| compound | symmetry | system | method | remark | result |
|---|---|---|---|---|---|
| TiN(111), with a full layer of F in the places of the next N | - | recoil ejection of F from the surface, single recoil event of 7.286 eV, F knocked outward at 0° to the surface normal, starting 0.02 Å below the highest atom, 3 F-Ti bonds to the substrate, 0.93 nm² supercell at 0 K | r2SCAN molecular dynamics | - | gain in potential energy (at 6.41 fs) 1.00 eV; gain in potential energy (at 13.59 fs) 2.57 eV; gain in potential energy (at 20.55 fs) 3.65 eV; gain in potential energy (at 30.39 fs) 4.64 eV; gain in potential energy (at 42.17 fs) 5.31 eV; gain in potential energy (at 53.34 fs) 5.63 eV |
| TaCl5 adsorbed on aminated monoclinic HfO2(001), with 3.8 bridging NH2 and 3.8 bridging OH per nm² | - | coverage 0.95 per nm², intact | HSE06-D3//r2SCAN+rVV10 | not checked against measurements; partly dissociated, with a bond stretched by over 18%; the surface is metastable, as it has a lower form | adsorption energy (negative if bound) -2.30 eV |
| Ni3Si (trinickel silicide) | Pm-3m, No. 221 | palladium replacing silicon (PdSi), rich limits from the elemental reference phases or the onset of spontaneous vacancy formation, neglecting secondary compound phases | optB86b-vdW on r2SCAN geometries | not checked against measurements | solution energy (Ni-rich, Pd from bulk Pd) 1.05 eV; solution energy (Si-rich, Pd from bulk Pd) 2.85 eV |
| C on O's site near the interface of amorphous Al2O3 on amorphous In3GaZn2O8 | - | 0.3 Å into the amorphous Al2O3 from interface 1 | TASK | one site in one model; includes a wider rearrangement of the stack; the same calculation in HSE06 missed its lab check | transition level above valence band of amorphous In3GaZn2O8 (+4/-2) 1.87 eV |
| non-crystalline In-Zn oxide of metal composition In:Zn = 5:1 | - | In atom (neighbours O at 2.03, 2.12 and 2.19 Å; H at 1.78 Å; nearest metal Zn at 3.30 Å; 1.78 Å from the defect) at an O vacancy holding one H (charge +1; as H on metal; the missing O was bonded to 4 In; nearest metals In at 2.0 Å, In at 2.4 Å, In at 2.5 Å, In at 2.7 Å and Zn at 3.1 Å) | LAK on r2SCAN geometries | such values missed their lab check, which had only other elements; a learned potential made the glass | quadrupole coupling C_Q of ¹¹⁵In -364 MHz; field-gradient asymmetry η 0.32 |
| WBr4 + SiBrCl3 abstraction channel of the gas-phase WBr5 + SiCl3 reaction | - | - | ωB97X-D3(BJ) | - | W-Br distance (reacting bond in the first reactant) 2.39 Å; W-Br Mayer bond order (reacting bond in the first reactant) 1.20; Hirshfeld charge on the W in the first reactant 0.39 e |
| Si2H6 adsorbate on bixbyite Y2O3(111) bearing 3.1 bridging F per nm² from fluorination | - | intact molecule, surface coverage 0.52 nm^-2 | r2SCAN+rVV10 | - | vacuum level shift on adsorption 0.45 eV |
| (Al + Mo)-doped rutile TiO2 (16-f.u. cell, Ti sites substituted with 2 Al and 1 Mo) | - | minimum-energy configuration among those tried, full stress relaxation, space group 42, ideal-rutile a ≤ b | LDA | the same calculation in PBEsol on the r2SCAN+rVV10 structure missed its lab check | optical permittivity along a 6.88; optical permittivity along b 6.88; optical permittivity along c 8.17 |
| amorphous InGaZnO_x (In/Ga/Zn molar ratio 5/1/3) | - | O atom (bonded to 2 In and 2 Zn; 2.98 Å from the defect) at an O vacancy (charge 0; the missing O was bonded to 3 In and 1 Zn; nearest metals Zn at 1.7 Å, In at 2.0 Å, In at 2.2 Å, In at 2.8 Å and Zn at 3.0 Å) | r²SCAN | not checked against measurements; a learned potential made the glass; it may ionize in a larger cell; with the core hole its sign may differ | initial-state O 1s binding-energy shift (relative to its element's mean in the defect-free film) -0.41 eV; initial-state O 1s binding-energy shift (relative to the same atom without the defect) 0.04 eV |
| zircon (ZrSiO4) | - | vacant silicon site (VSi), spin state with total moment 1 μB for defect charge -3 and 0 μB for defect charge -4 | DD-r2SCAN + one-dimensional multiphonon theory with HSE06 coupling | one charge is never the lowest (negative U); from an extrapolated curve; other routes probably dominate; such values missed their lab check badly, and real capture can be far faster | direct multiphonon capture cross-section at 300 K (hole capture at charge -4) 2.3e-21 cm² |
| reaction SiCl2F2* → SiCl2F* + F* on Si-terminated ZrSi2(021) (axes c < a < b) | - | - | rev-vdW-DF2 | this method missed its lab check; DFT didn't follow the whole path | activation barrier from the adsorbed reactant 0.51 eV; energy of the transition state relative to the gas-phase reactant 0.21 eV |
| gas-phase dissociation Ta(CH2SiMe3)Cl4 → TaCl4 + CH2SiMe3 | - | - | B2GP-PLYP-D3(BJ)//ωB97X-D3(BJ) | not checked against measurements | bond dissociation energy at 0 K 2.76 eV |